We ran optB88-vdW//rev-vdW-DF2 on CH₃CH₂O* on C₆H₆-precovered Mo(110), 1.7 C₆H₆ nm⁻² (1.75 nm² cell) (remark: the same calculation in rev-vdW-DF2 missed its lab check on clean surfaces) and found that its formation energy relative to CH₄(g), H₂O(g) and H₂(g) is -0.15 eV.

When an Al–Ga defect pair (Al_Si–Ga_Si) in Si (net spin 0 μB at charge 0 and 1 μB at charge -1) is calculated with hybrid DFT (HSE06) (remark: such values missed their lab check), the luminescence band width at 0 K for capture of an electron by the defect with charge 0 is 0.21 eV and the PL band width W(0 K) for hole capture by the -1 state is 0.14 eV.

We ran RPBE ΔSCF on r²SCAN+rVV10 geometries on a C atom (in CO; bonded to O, and to 3 Ni of the surface) of the adsorbed product of the step CoCp(CO)2 → Co(C5H5)(CO)* + CO* on bare Ni(111) (coverage 1.20 per nm²) (remark: its lab check passed, but had no case like this; the product may have lower forms) and found that its binding energy of the C 1s photoemission line (zero at the Fermi level, calibrated using one measured line) is 285.23 eV.

When the reaction SiH3Cl* → SiH2Cl* + H* on Si-terminated C54-TiSi2(111) precovered with 4.4 CH3CH(CH3)O per nm² (1.36 nm² cell) is calculated with harmonic transition-state theory on r²SCAN+rVV10//rev-vdW-DF2 (remark: the same calculation in rev-vdW-DF2 missed its lab check on clean surfaces' barriers; the surface itself rearranges; the layer rearranges into a higher form than its reference, and a lower one may exist; the layer has a lower arrangement that the search missed; counts from the reactant's rearranged layer; the top may be too high, as its layer is in a higher form than the reactant's; the search may have missed a lower arrangement of the layer), the base-10 logarithm of the per-site reverse rate constant in s⁻¹ at 300 °C and unit coverages is 11.2.

We ran CCSD(T)//ωB97X-D3(BJ) on the gas-phase dissociative ionization e⁻ + Sn(iPr)(NMe2) → Sn(NMe2) + iPr⁺ + 2 e⁻ (remark: not checked against measurements) and found that its 0 K thermochemical limit for the reaction is 9.56 eV.

When the elementary step SiFCH₃* + * → SiCH₃* + F* on Mo₅Si₃(110) with Si termination is calculated with r²SCAN+rVV10//rev-vdW-DF2 (remark: not checked against measurements), the ΔEr (each adsorbed species calculated separately) is 0.26 eV.

When a B–H defect pair (B_Al–Hᵢ) in AlN (net spin 1 μB at charge 0 and 0 μB at charge -1, in a metastable form at charge -1) is calculated with hybrid DFT (HSE06) (remark: one charge is never the lowest (negative U); such values missed their lab check), the Franck–Condon energy EFC in final charge state 0, from the ground-state geometry of initial charge state -1 is 1.34 eV, the Huang–Rhys factor for lattice relaxation after the charge-state change -1 → 0, evaluated in charge state 0 is 22, the effective phonon energy at charge 0, 0/-1 configuration coordinate is 58 meV, the Franck–Condon energy EFC in final charge state -1, from the ground-state geometry of initial charge state 0 is 1.09 eV, the Huang–Rhys factor for lattice relaxation after the charge-state change 0 → -1, evaluated in charge state -1 is 15 and the effective phonon energy at charge -1, 0/-1 configuration coordinate is 68 meV.

When the reaction Co(iPr-dad)2(g) + 3/2 Al(CH3)2Cl(g) → CoAl(s) + 1/2 AlCl3(g) + 13/6 CH3CHCH2(g) + 5/2 C2H4(g) + 4 HCN(g) + 7/2 CH4(g) (iPr-dad: 1,4-diisopropyl-1,4-diazabutadiene) is calculated with ωB97M-V with measured sublimation enthalpies and rev-vdW-DF2's formation energy of the solid (remark: this method missed its lab check), the change in enthalpy on reaction, ΔH, at 298 K is 4.59 eV.

When an O vacancy near the interface of Al2O3 on Al0.25Ga0.75N(0001) (1.1 Å into the amorphous Al2O3 from interface 1, the Ga face, (0001), of Al0.25Ga0.75N against Al2O3, total charge +2, reaction: H in the O vacancy + H on a nearby anion → the vacancy + H2) is calculated with r²SCAN + transition-state theory with a kT/h prefactor (remark: one path at one site in one model; not checked against measurements), the log10 of the ZPE-corrected reverse rate constant in s⁻¹ at 125 °C is 10.1 and the log10 of the ZPE-corrected reverse rate constant in s⁻¹ at 400 °C is 11.5.

When Ca on Y's site next to Zr on Y's site in cubic Y2O3 [Ia-3] (charge -1, spin 1/2, on the Y site with 6 O at a mean 2.28 Å and the Y site with 6 O at a mean 2.28 Å, about C1 symmetry, nucleus: O with 1 Zr at 2.15 Å and 3 Y at 2.25 to 2.32 Å, 2.15 Å from the atom with the most spin) is calculated with hybrid DFT (HSE06), the isotropic part of the ¹⁷O hyperfine tensor is -10.8 MHz, the ¹⁷O anisotropic HFCC A_aniso (A∥ = A_iso + 2A_aniso) is -4.52 MHz, the ¹⁷O quadrupolar coupling constant CQ is -1.36 MHz, the quadrupolar asymmetry parameter ηQ is 0.69, the atomic spin population (Voronoi partitioning) is 0.078 electrons and the net s-electron spin within the atom's projector augmented-wave sphere is 0.001 electrons.

When gaseous AlH(CH3N(CH3)NH)(CH3) is calculated with ωB97X-D3(BJ), the permanent electric dipole moment (μ) is 2.94 D.

When an Al–H defect pair (Al_Ge–Hᵢ) in quartz-type GeO₂ (in its lowest form at each charge) is calculated with HSEsol (remark: the supercell may bias an open shell's anisotropy; not checked against measurements), the rate of change of the formation energy with equibiaxial tensile strain in (001), charge +1, Fermi level at the top of the valence band is 10 meV/%, the dE_f/dε for uniaxial stress ∥ [100] (ε > 0 in tension, q = +1, EF = E_VBM, min. over orientations) is -19 meV/% and the max ∂E_form/∂ε for [100] uniaxial stress, tension positive, maximum taken over orientations, charge state q = +1, εF = VBM is 15 meV/%.

We ran one-shot HSE06 on r²SCAN+rVV10 orbitals and geometries on a free-standing (-111) film of 6 cation layers cut from monoclinic (P21/c) Hf0.5Zr0.5O2 (Hf and Zr in alternate planes, bare, doped with 2 Ga for Hf and 1 O vacancy per 44 Å² cell, dopants in the outermost cation layer) (remark: not checked against measurements) and found that its Ga solution energy with β-Ga₂O₃ as the Ga source and monoclinic HfO₂ as the sink is 0.474 eV per Ga.

We ran PBEsol on HSE06 geometries on interstitial Ru (Ruᵢ) in 4H-SiC (4H polytype, charge -1, spin 1/2, about C1 symmetry, nucleus: Ru with 4 C at 2.00 to 2.17 Å and 6 Si at 2.16 to 2.48 Å, part of the defect and with the most spin) (remark: transition-metal guests' couplings missed their lab check; the orbital term is left out, and may be large) and found that its one third of the trace of the ¹⁰¹Ru hyperfine tensor is 22.5 MHz and its ¹⁰¹Ru anisotropic hyperfine constant b (A∥ = a + 2b) is -13.7 MHz.

When GaAlAs₂ (P-4m2) with a substitutional Zn concentration of 3.4×10²⁰/cm³ (3.12% of Al lattice sites) (ordered alloy, periodic array of neutral dopants, at the undoped r2SCAN lattice, no spin-orbit coupling) is calculated with LAK on r²SCAN geometries (remark: not checked against measurements), the ratio of doped to pristine band group velocity at the Fermi level, with supercell folding corrected for is 0.95, the retained spectral weight (unfolded band, Fermi surface) is 88 %, the site-projected band weight on Zn (Fermi surface) is 2.7 % and the band weight on replaced host atom (undoped, at FS) is 0.3 %.

When the band of the rock of NH2 bonded to Si (mixed with the motion of the slab's own bonds; 7 modes per cell) at the reacting site before the step N-H* + HfCl4 → N-HfCl3* + HCl on NH₂-terminated α-cristobalite SiO₂(101) (4.9 NH₂/nm²) (1.6 nm² cell) is calculated with DFT (PBEsol) (remark: not checked against measurements; one of several forms of this termination), the per-cell infrared absorption intensity for light polarized normal to the surface is 12 km/mol.